triclinic MoTe₄Br (P1̄) by PBE+D3(BJ) (remark: doubtful) => CBM effective mass 0.40 m_0
monoclinic H₄MnO₂BrCl (Cm) by GGA-PBEsol (remark: not the ground state; doubtful) => CBM effective mass 2.06 m_0
rhombohedral Sc₃AlGa₄O₁₂ (scandium aluminum gallium oxide) (R3) by GGA-PBEsol => CBM effective mass 0.43 m_0
orthorhombic BiSbS₂Br₂ (Pmn2₁) by PBE+D3 => CBM effective mass 0.40 m_0
trigonal CdHgZn₂S₄ (cadmium mercury zinc sulfide) (P3m1) by GGA-PBE => CBM effective mass 0.10 m_0
hexagonal BN (P6̄m2), ultrathin sheet, 2-layer-thick film by non-SCC DFTB+LJ (tight binding) => CBM effective mass 0.53 m_0
3R-MoS₂, ultrathin sheet, 2-layer-thick film by LDA (remark: doubtful) => CBM effective mass 0.74 m_0
trigonal Pb₃Sn₂GeP₆ (P31m) by r²SCAN+D3(BJ) => CBM effective mass 0.33 m_0